UCu2Si2 [P4/nmm, No. 129], +3% biaxial strain in the (100) plane, other dimensions held | PBEsol | average nearest-neighbor distance: 2.504 Å | smallest first-neighbour distance of uranium: 3.078 Å | longest U bond length in the first coordination shell: 3.230 Å
Sn2Si2CGe3 [Cmm2, No. 35], +1.5% shear strain between [001] and [010] | r2SCAN | average nearest-neighbor distance: 2.233 Å | smallest first-neighbour distance of tin: 2.304 Å | longest Sn bond length in the first coordination shell: 2.595 Å
6R-TaS2, -2.4% uniaxial strain along [1-100], other dimensions held | r²SCAN+D3(BJ) | average nearest-neighbor distance: 2.446 Å | smallest first-neighbour distance of tantalum: 2.444 Å | longest Ta bond length in the first coordination shell: 2.467 Å
CaPtPdGe2 [I-4m2], on the lattice of CaCoPdGe2 | r2SCAN | average nearest-neighbor distance: 2.594 Å | mean distance d_avg of the 4 nearest atoms from the Pt site: 2.469 Å
C6H18B3Cl6N3Ge3 [R3c], on the lattice of C6H18B3Cl6N3Si3 | r²SCAN+D3(BJ) | average nearest-neighbor distance: 1.335 Å | mean distance d_avg of the 4 nearest atoms from the Ge site: 2.053 Å
MnPdN2 [I-42d, No. 122], on the lattice of MnNiN2 | r2SCAN | average nearest-neighbor distance: 1.785 Å | mean distance d_avg of the 4 nearest atoms from the Pd site: 1.999 Å
CaLiGa3 [I-4m2], -4.5% uniaxial strain along [100], other dimensions held | r2SCAN | average nearest-neighbor distance: 2.627 Å | smallest first-neighbour distance of gallium: 2.461 Å | longest Ga bond length in the first coordination shell: 2.573 Å
VNi3 [P63/mmc, No. 194], on the lattice of VCu3 | r2SCAN | average nearest-neighbor distance: 2.576 Å | mean distance d_avg of the 12 nearest atoms from the Ni site: 2.600 Å
Rb2Cu2TiS4 [P42/mcm, No. 132], +1% biaxial strain in the (001) plane, other dimensions held | r2SCAN | average nearest-neighbor distance: 2.567 Å | smallest first-neighbour distance of titanium: 2.278 Å | longest Ti bond length in the first coordination shell: 2.278 Å
CH4N2Se [Pmc21, No. 26], +5.4% shear strain between [100] and [001] | HSE06+D3 | average nearest-neighbor distance: 1.160 Å | smallest first-neighbour distance of hydrogen: 1.011 Å | longest H bond length in the first coordination shell: 1.018 Å
U2Pt2Sn [P4/mbm], +4.5% shear strain between [100] and [001] | PBEsol | average nearest-neighbor distance: 2.814 Å | smallest first-neighbour distance of uranium: 2.773 Å | longest U bond length in the first coordination shell: 3.030 Å
Pd4PtSe [C2/m, No. 12], on the lattice of Pd4PtTe | PBEsol | average nearest-neighbor distance: 2.727 Å | mean distance d_avg of the 12 nearest atoms from the Se site: 2.815 Å
AuMnO2 [R-3m, No. 166], on the lattice of AuCoO2 | r2SCAN | average nearest-neighbor distance: 1.972 Å | mean distance d_avg of the 6 nearest atoms from the Mn site: 1.956 Å
PtAl5 [P-3m1], on the lattice of NiAl5 | r2SCAN | average nearest-neighbor distance: 2.675 Å | mean distance d_avg of the 6 nearest atoms from the Pt site: 2.596 Å
Pd8Sn3 [C2/m, No. 12], +4.5% uniaxial strain along [100], other dimensions held | r2SCAN | average nearest-neighbor distance: 2.778 Å | smallest first-neighbour distance of palladium: 2.748 Å | longest Pd bond length in the first coordination shell: 2.993 Å
Mo4Cu3 [Fmmm, No. 69], on the lattice of Mo4Ag3 | r2SCAN | average nearest-neighbor distance: 2.660 Å | mean distance d_avg of the 14 nearest atoms from the Cu site: 2.944 Å
NbPt3 [Pm-3m, No. 221], +1.5% uniaxial strain along [001], other dimensions held | r2SCAN | average nearest-neighbor distance: 2.810 Å | smallest first-neighbour distance of niobium: 2.810 Å | longest Nb bond length in the first coordination shell: 2.831 Å
Mn3CdO4 [Pmmm], on the lattice of Mg3CdO4 | r2SCAN | average nearest-neighbor distance: 2.145 Å | mean distance d_avg of the 6 nearest atoms from the Mn site: 2.165 Å
Cr2Te3 [R-3, No. 148], on the lattice of Ti2Te3 | PBEsol | average nearest-neighbor distance: 2.682 Å | mean first-shell distance at the Cr site: 2.772 Å
Li2PbSnS2Se2 [P2, No. 3], +1.5% biaxial strain in the (001) plane, other dimensions held | HSE06 | average nearest-neighbor distance: 2.519 Å | smallest first-neighbour distance of sulfur: 2.394 Å | longest S bond length in the first coordination shell: 2.511 Å
YSc2InN [P4/mmm], +3% biaxial strain in the (100) plane, other dimensions held | r2SCAN | average nearest-neighbor distance: 2.504 Å | smallest first-neighbour distance of indium: 3.238 Å | longest In bond length in the first coordination shell: 3.373 Å
Na2Fe2OSe2 [I4/mmm, No. 139], spins up-down-up-down | PBEsol | average nearest-neighbor distance: 2.350 Å
TiNb3Co7Cu [R3m, No. 160], -4.5% uniaxial strain along [11-20], other dimensions held | r2SCAN | average nearest-neighbor distance: 2.395 Å | smallest first-neighbour distance of titanium: 2.624 Å | longest Ti bond length in the first coordination shell: 2.858 Å
NbZrSTe3 [P3m1, No. 156], on the lattice of NbPtSTe3 | r²SCAN+rVV10 | average nearest-neighbor distance: 2.744 Å | mean distance d_avg of the 6 nearest atoms from the Zr site: 2.860 Å
CoNi2Cu2 [Imm2, No. 44], on the lattice of RuNi2Cu2 | r2SCAN | average nearest-neighbor distance: 2.507 Å | mean distance d_avg of the 12 nearest atoms from the Co site: 2.536 Å
ordered Al0.25Ga0.75As0.25Sb0.75 [P3m1, No. 156], +2% biaxial strain in the (0001) plane, other dimensions held | r2SCAN | average nearest-neighbor distance: 2.616 Å | smallest first-neighbour distance of antimony: 2.664 Å | longest Sb bond length in the first coordination shell: 2.696 Å
LaFeO3 [R-3c, No. 167], spins 90° spiral | PBEsol | average nearest-neighbor distance: 2.035 Å
CaRuNi3O8 [R-3m, No. 166], on the lattice of BaRuNi3O8 | r2SCAN | average nearest-neighbor distance: 1.988 Å | mean distance d_avg of the 6 nearest atoms from the Ca site: 2.652 Å
Fe6Ga2N [P4/mmm, No. 123], +2.4% biaxial strain in the (001) plane, other dimensions held | PBEsol | average nearest-neighbor distance: 2.180 Å | smallest first-neighbour distance of gallium: 2.571 Å | longest Ga bond length in the first coordination shell: 2.684 Å
Nb2Ir3Co3 [P-6m2, No. 187], on the lattice of Mo2Ir3Co3 | r2SCAN | average nearest-neighbor distance: 2.621 Å | mean distance d_avg of the 12 nearest atoms from the Nb site: 2.672 Å
B6P5As [Cm], +1.12% shear strain between [001] and [010] | r2SCAN | average nearest-neighbor distance: 1.962 Å | smallest first-neighbour distance of boron: 1.936 Å | longest B bond length in the first coordination shell: 2.055 Å
SrPd2SnP [I4mm], on the lattice of SrPd2GeP | r2SCAN | average nearest-neighbor distance: 2.576 Å | mean distance d_avg of the 5 nearest atoms from the Sn site: 2.590 Å